crystal & space group & theory & elastic Debye temperature [K] \\
\hline
BaScAuTe₃ & Cmcm, #63 & DFT (PBEsol) & 179.7 \\